compound	symmetry	system	method	remark	result
Al interstitial in a-LaAlO3	-	total charge +3, EF halfway between the band edges, sample mean over cells with the metal at each cell's lowest-energy site	r2SCAN+rVV10 on r2SCAN geometries	not checked against measurements; a learned potential made the glass	formation energy with μ_Al = E(bulk Al) -3.48 eV; solution energy (atomic Al reference) -7.22 eV
an extra Mg atom in amorphous SiO2 with one OH group to six Si	-	charge +1, Fermi level at mid-gap, mean over cells' lowest sites	r2SCAN	not checked against measurements; the glass is a bond-switching model	formation energy with μ_Mg = E(bulk Mg) 0.10 eV; solution energy (atomic Mg reference) -1.61 eV
an extra Cu atom in amorphous Al2SiO5	-	charge -1, Fermi level at mid-gap, mean over cells' lowest sites	DD-PBE0 on r2SCAN geometries	not checked against measurements; a learned potential made the glass	solution energy (atomic Cu reference) 0.89 eV
TaSi2	P6222	Zn on Si's site, rich limits set by the pure elements or spontaneous vacancies, ignoring other compounds	RPBE on r2SCAN geometries	not checked against measurements	solution energy of Zn under Ta-rich conditions, relative to bulk Zn -0.01 eV; solution energy of Zn under Si-rich conditions, relative to bulk Zn 0.65 eV